Computed values

the reaction HI* → H* + I* on Ru(0001) precovered with 0.6 cymene per nm², 1.59 nm² cell, cymene: p-cymene by harmonic transition-state theory on optB88-vdW//rev-vdW-DF2 (remark: the same calculation in rev-vdW-DF2 missed its lab check on clean surfaces' barriers; the path may rise further; only an estimate, as no saddle converged) => log10 of the backward rate constant in s⁻¹ (300 °C, per site at unit coverages) -6.7
NH₃* → NH₂* + H* on Rh(111) already carrying 11.9 × 10¹⁴ F adatoms/cm², 1.01 nm² cell by harmonic transition-state theory on optB88-vdW//rev-vdW-DF2 (remark: the same calculation in rev-vdW-DF2 missed its lab check on clean surfaces' barriers; the layer rearranges into a higher form than its reference, and a lower one may exist) => log10 of the backward rate constant in s⁻¹ (300 °C, per site at unit coverages) 9.8